polar orthorhombic (Pca21) ZrO2 with Gd on 6.25% of the cation sites and compensating vacancies on 1.56% of the O sites, (111) film, ε_xx = ε_yy = +1%, single SQS cell (Zr30Gd2O63) | LDA (remark: not checked against measurements) | direction-averaged clamped-strain static permittivity 29.6 | out-of-plane static relative permittivity of the film, strain-clamped 29.1 | mean high-frequency relative permittivity 5.41 | κ along the long axis a (static, fixed strain) 22.1 | static relative permittivity ε_r along the b axis at constant strain 28.4 | low-frequency dielectric constant along [001], the polar axis, at constant strain 38.3
O-vacancy defect near the interface of an amorphous Al2O3 film on amorphous In3GaZn2O8, 1.3 Å into the amorphous Al2O3 from interface 1, total charge +2, reaction: H in the O vacancy + H on a nearby anion → the vacancy + H2 | r2SCAN + transition-state theory with a kT/h prefactor (remark: one path at one site in one model; an end point may not be fully relaxed; may include a change elsewhere in the stack; not checked against measurements) | zero-point-corrected log10 of the reverse reaction rate in s⁻¹ at 125 °C 8.3 | zero-point-corrected log10 of the reverse reaction rate in s⁻¹ at 400 °C 10.4
ferroelectric orthorhombic hafnium(IV) oxide, Ti interstitial | r2SCAN (remark: the spin is unsure; a lower state may be missing) | m_loc(Ti), q = +3, PAW-sphere projection 0.69 μ_B | m_loc(Ti), q = +2, PAW-sphere projection 1.28 μ_B | m_loc(Ti), q = +1, PAW-sphere projection 0.67 μ_B
diamond-cubic Ge (Fd-3m), N on Ge's site next to interstitial H, in its lowest form at each charge | HSE06 (remark: unreliable, as a carrier is only weakly bound) | formation energy relative to the unstrained crystal at -1.5% hydrostatic volume strain, charge -1, Fermi energy at the valence band edge -41 meV
rock salt GaN with Zn on 4.17% of the cation sites and Nb on 2.08% of the cation sites, stress-free, one quasi-random Ga45Zn2NbN48 cell | LDA (remark: the same calculation in r2SCAN+rVV10 missed its lab check) | total energy difference with respect to the wurtzite phase 820.1 meV per formula unit
gaseous [AlMe2(OH)]2 | PBE0-D3(BJ) | dipole moment 0.02 D | HOMO level -7.19 eV | calculated frontier orbital energy gap 6.60 eV | ZPE 453.8 kJ/mol | molar entropy under standard conditions of pressure, 298 K 490 J/(mol K) | harmonic vibrational frequency of the most intense IR band 718 cm^-1
the gas-phase dissociative electron attachment e⁻ + RuCl3(NH2) → RuCl3⁻ + NH2 | ωB97M-V//ωB97X-D3(BJ) (remark: not checked against measurements) | thermochemical threshold at 0 K -1.41 eV
Mo (Im-3m), interstitial O, under 1 bar each of H2O and H2, if no compound forms | r2SCAN (remark: this method missed its lab check on heats of solution) | log10 of the equilibrium concentration of dissolved O in atoms per host atom at 100 °C -28.7 | log10 of the equilibrium concentration of dissolved O in atoms per host atom at 400 °C -16.1 | log10 of the equilibrium concentration of dissolved O in atoms per host atom at 800 °C -10.2
aqueous conversion of [Mg(HO2)(OH)(H2O)3] (trigonal bipyramidal, singlet, ligand bound by 1 O, protonated at O) to [Mg(HO2)(OH)(H2O)2] (trigonal bipyramidal, singlet, ligand bound by 1 O and 1 OH, protonated at coordinated O), balanced by liquid water; ligand, in any protonation state: peroxide | LC-ωPBE-D3(BJ)/SMD//B3LYP-D4 with no outer waters (remark: not checked against measurements) | standard Gibbs energy difference (products − reactants) at 25 °C -0.7 kJ/mol
Cu(100) (clean surface), ordered monolayer of the phosphonic acid C12H11O3P (R-PO(OH)2 → RPO3H* + ½ H2, R = biphenyl-4-yl) | optB88-vdW on rev-vdW-DF2 geometries (remark: this kind of calculation missed its lab check; at one density or more, a proton has passed between the heads, so the equation gives their average form) | optimal packing density among 3.94, 4.51 and 5.26 (lowest energy per molecule) 3.94 molecules/nm²
interstitial Mo in a-SiCN:H with 39 at.% H, q = 0 e, averaged over the simulation cells | DD-PBE0 on r2SCAN geometries (remark: not checked against measurements; the glass is a bond-switching model; an electronic state is unsure; a saddle is unconfirmed; a lower path may be missing; charge or spin leaves the guest in some cells) | activation barrier for moving 10 Å from the ground-state site 4.99 eV
pre-reaction complex of the gas-phase protolysis HfCl4 + N2H4 → Hf(NH2NH)Cl3 + HCl, calculated as a singlet | PW6B95-D3(BJ)//ωB97X-D3(BJ) (remark: not checked against measurements) | H(298 K) − ΣH(free reactants, 298 K) -108.9 kJ/mol
H2S adsorbed on diamond(100)-(2×1) with one H on each dimer atom, molecular adsorption, coverage 0.99 nm⁻² | RPBE-D3//r2SCAN+rVV10 (remark: not checked against measurements) | adsorbate binding energy E_b (more negative = stronger binding) -0.17 eV
a-Ga2O3, O atom (bonded to 3 Ga; 3.57 Å from the defect) at interstitial H (charge -1; as H on metal; nearest metals Ga at 1.5 Å, Ga at 1.9 Å, Ga at 2.9 Å, Ga at 3.2 Å and Ga at 3.3 Å) | r2SCAN (remark: not checked against measurements; a learned potential made the glass; usually not the lowest form at this charge; without the cell's charged background, about 0.2 eV higher per unit of positive charge; with the core hole its sign may differ) | initial-state chemical shift of the O 1s binding energy from its mean in the defect-free film -0.15 eV | initial-state contribution to the O 1s binding energy shift, referenced to the same atom with no defect present -0.09 eV
an isolated pair of neutral As and Ru atoms, lowest electronic state found, head-on collision, by centre-of-mass energy | scalar-relativistic PBE0 (remark: not checked against measurements) | classical turning point at 1000 eV 0.626 angstrom | classical turning point at 3000 eV 0.4528 angstrom
initially clean monoclinic ZrO2(-111) with 1.5 O per nm² each replaced by 2 Br, 1.33 nm² supercell | r2SCAN+rVV10 | mean Bader charge before modification of surface Zr bonded to 1 Br of the added atoms 2.65 e | mean QTAIM (Bader) atomic charge of surface Zr in the modified surface, 1 added Br attached 2.63 e | initial mean bond distance to back-bonded O neighbours, intact bonds, for surface Zr that takes up 1 added Br 2.169 angstrom | mean bond distance from surface Zr carrying 1 added Br to its back-bonded O neighbors, intact bonds, after modification 2.155 angstrom
bare Si(001)-2×1, band of the rock of NH2 bonded to Si (one mode per cell) at the reacting site after the step NH3(g) → NH2* + H* (at the two atoms of one dimer (bare Si and bare Si)), 2.4 nm² surface cell | rev-vdW-DF2 (remark: not checked against measurements; the product may have lower forms) | infrared band strength per cell for out-of-plane polarisation 0.0 km/mol
process C2F5CN(g) + e⁻ → CF3CFCN(g) + F⁺(g) + 2e⁻, parent molecule: pentafluoropropionitrile | B2GP-PLYP-D3(BJ)//ωB97X-D3(BJ) (remark: this method's mean absolute error is over its lab check's limit) | thermochemical threshold at 0 K 21.86 eV
pseudomorphic iridium on tungsten (110), 1-monolayer film | r2SCAN+rVV10 | WF 4.64 eV | shortest distance between the first layer and substrate W atoms 2.62 angstrom | q_Bader per atom (first layer) -0.50 e | magnitude of the topmost atomic layer's Hirshfeld magnetic moment per atom (spin only) 0.00 μ_B | d-band center of the topmost atomic layer (E_F = 0) -2.15 eV
2H-tungsten(IV) selenide (P63/mmc, #194), Ca on the W site | DD-RSH-CAM (remark: this charge state isn't settled) | nearest-neighbour Ca–Se distance, charge state -3 2.68 angstrom | off-centre displacement of the Ca atom at charge -3 0.01 angstrom
γ-MoNi3, top surface (011), transport along [100], monocrystalline, completely diffuse boundary scattering, cell chosen with a < b | r2SCAN + a Boltzmann size-effect model (remark: not checked against measurements; its bulk resistivity comes from a calculation that missed its lab check) | 295 K resistivity of a square nanowire, 5 nm × 5 nm cross-section 100 uOhm cm | 295 K resistivity of a square nanowire, 10 nm × 10 nm cross-section 70.9 uOhm cm | 295 K resistivity of a square nanowire, 20 nm × 20 nm cross-section 56.7 uOhm cm
splitting of a free BFCl2 molecule into neutral BCl2 and F fragments | CCSD(T)//ωB97X-D3(BJ) (remark: not checked against measurements) | BDE(0 K) 7.09 eV
gaseous MgCp(NCO), name: (cyclopentadienyl)(isocyanato)magnesium | PBE0-D3(BJ)//ωB97X-D3(BJ) (remark: not checked against measurements) | IP_vert 9.06 eV | adiabatic ionization potential 8.81 eV | adiabatic electron affinity (EA_a) 0.47 eV | E(neutral) − E(anion) at the anion's equilibrium geometry 1.35 eV
zincblende gallium monophosphide (F-43m, #216), Al interstitial migration, path: the lowest for long-range travel, charge +1 | PBEsol (remark: not checked against measurements) | activation energy for migration 1.26 eV